Simulation summary

Q: What does DFT (r2SCAN) give for a suspended 0.98 nm diameter [111]-oriented nanowire of cobalt monosilicide (CoSi) in P2_13, cubic (Co27Si27 per period, 54 atoms in total) (remark: partly reconstructed from the ideal cut; magnetic here, unlike the bulk, perhaps spuriously)?
A: The largest atomic moment, m_max is 1.52 μB, the lowest site magnetic moment (largest moment taken as positive) is -0.82 μB and the sum of local magnetic moments per 54-atom cell is 15.95 μB.

Q: What does DFT (r2SCAN) give for a self-supporting film (orientation (111), thickness 0.69 nm) of titanium monoaluminide (TiAl) in P4/mmm, tetragonal (orientation relative to the four-atom cell axes, thickness of 3 atomic planes) (remark: magnetic here, unlike the bulk, perhaps spuriously; functionals differ widely on its moments)?
A: The largest atomic moment, m_max is 1.04 μB, the lowest site magnetic moment (largest moment taken as positive) is -0.02 μB and the sum of local magnetic moments per 6-atom cell is 2.30 μB.

Task: estimate the DFT (PBEsol) result for cleavage through a sheet of interstitial H in the (0001) plane of Co in P63/mmc (9.56 H per nm² or 1 per 2 primitive cells of the plane, neutral cell, cut between atomic planes 1.98 Å apart).
Answer: largest local moment μ_max for a cleavage gap opened by 0.25 Å without relaxation 1.66 μB, largest local moment μ_max for a cleavage gap opened by 0.45 Å without relaxation 1.70 μB, largest local moment μ_max for a cleavage gap opened by 0.5 Å without relaxation 1.71 μB, largest local moment μ_max for a cleavage gap opened by 0.65 Å without relaxation 1.73 μB, largest local moment μ_max for a cleavage gap opened by 0.9 Å without relaxation 1.74 μB and largest local moment μ_max for a cleavage gap opened by 1.4 Å without relaxation 1.76 μB

Q: What does DFT (r2SCAN) give for a suspended 0.82 nm diameter [100]-oriented nanowire of ruthenium monoaluminide (RuAl) in Pm-3m, cubic (Al6Ru6 per period, 12 atoms in total) (remark: magnetic here, unlike the bulk, perhaps spuriously; functionals differ widely on its moments)?
A: The largest atomic moment, m_max is 0.85 μB, the lowest site magnetic moment (largest moment taken as positive) is -0.32 μB and the sum of local magnetic moments per 12-atom cell is 1.47 μB.